DFT results

When Sc2RuGaC in P4/mmm, #123 is calculated with r2SCAN meta-GGA, the unscreened Drude plasma energy is 4.77 eV, the smallest principal Drude plasma energy ħω_p is 4.45 eV, the lowest plasmon energy ħω_pl is 16.19 eV, the −Re(ε)/Im(ε) at a wavelength of 633 nm is 0.03, the percentage of solar radiation absorbed by an opaque slab is 47 % and the luminous transmittance of a 10 nm thick film is 28 %.

When Ta5Ga4 in P63/mcm is calculated with r2SCAN meta-GGA, the unscreened Drude plasma energy is 2.82 eV, the smallest principal Drude plasma energy ħω_p is 2.63 eV, the lowest plasmon energy ħω_pl is 19.51 eV, the percentage of solar radiation absorbed by an opaque slab is 44 %, the luminous transmittance of a 10 nm thick film is 23 % and the spectral extent of optical hyperbolicity is 0.00 eV.

We ran r2SCAN meta-GGA on Ca8NiAg2 in C2/m, #12 and found that its unscreened Drude plasma energy is 3.16 eV, its smallest principal Drude plasma energy ħω_p is 2.83 eV, its lowest plasmon energy ħω_pl is 4.58 eV, its transparency bandwidth above the plasmon resonance is 0.00 eV, its −Re(ε)/Im(ε) at a wavelength of 633 nm is 1.3 and its percentage of solar radiation absorbed by an opaque slab is 29 %.

When SrCu5Si2 in Immm, #71 is calculated with r2SCAN meta-GGA, the unscreened Drude plasma energy is 5.53 eV, the smallest principal Drude plasma energy ħω_p is 4.66 eV, the lowest plasmon energy ħω_pl is 14.78 eV, the −Re(ε)/Im(ε) at a wavelength of 633 nm is 0.51, the percentage of solar radiation absorbed by an opaque slab is 36 % and the luminous transmittance of a 10 nm thick film is 41 %.

We ran r2SCAN meta-GGA on pyrochlore ruthenate Eu2Ru2O7 and found that its unscreened Drude plasma energy is 0.96 eV, its percentage of solar radiation absorbed by an opaque slab is 74 %, its luminous transmittance of a 10 nm thick film is 63 % and its average interband ε₂ between 800 and 2500 nm is 6.1.

When MgAg6Al in P-6m2 is calculated with r2SCAN meta-GGA, the unscreened Drude plasma energy is 7.19 eV, the smallest principal Drude plasma energy ħω_p is 6.64 eV, the lowest plasmon energy ħω_pl is 7.71 eV, the −Re(ε)/Im(ε) at a wavelength of 633 nm is 2.8, the percentage of solar radiation absorbed by an opaque slab is 16 % and the luminous transmittance of a 10 nm thick film is 40 %.

We ran r2SCAN meta-GGA on ZrTaMn2Ir2Al2 in P-4m2, #115 and found that its unscreened Drude plasma energy is 2.55 eV, its smallest principal Drude plasma energy ħω_p is 2.48 eV, its lowest plasmon energy ħω_pl is 18.63 eV, its percentage of solar radiation absorbed by an opaque slab is 49 %, its luminous transmittance of a 10 nm thick film is 25 % and its spectral extent of optical hyperbolicity is 0.00 eV.

We ran r²SCAN+rVV10 on dicopper antimonide in C2/m, #12 and found that its unscreened Drude plasma energy is 6.22 eV, its smallest principal Drude plasma energy ħω_p is 5.28 eV, its lowest plasmon energy ħω_pl is 14.98 eV, its −Re(ε)/Im(ε) at a wavelength of 633 nm is 0.69, its percentage of solar radiation absorbed by an opaque slab is 30 % and its luminous transmittance of a 10 nm thick film is 26 %.